Compound & Space group & Functional & Lowest optical phonon at the zone centre (negative if imaginary) [cm⁻¹] \\
\hline
Tl2TaSCl5 & I4mm & PET-MAD-S 1.6 (machine-learned potential) & -47.62 \\